elementary step H₂O* ⟶ OH* + H* on a Ru(0001) surface precovered with 4-isopropyltoluene at 0.6 nm⁻², 1.59 nm² cell, cymene: p-cymene by harmonic transition-state theory on optB88-vdW//rev-vdW-DF2 (remark: the same calculation in rev-vdW-DF2 missed its lab check on clean surfaces' barriers; any barrier to entering the layer is left out) -> log10 of the reaction probability per collision from the gas (300 °C, if the layer doesn't block it) -2.5
nitrogen substituting for oxygen together with added fluorine near the amorphous SiO₂/amorphous InGaZnO₄ interface, 6.5 angstroms inside the InGaZnO₄ (amorphous) from interface 1 by r2SCAN (remark: one site in one model; one charge is only metastable; the glass itself may hold the carrier; includes a wider rearrangement of the stack; its depth differs with its charge; the same calculation in HSE06 missed its lab check) -> transition level above valence band of amorphous InGaZnO4 (+1/0) 1.80 eV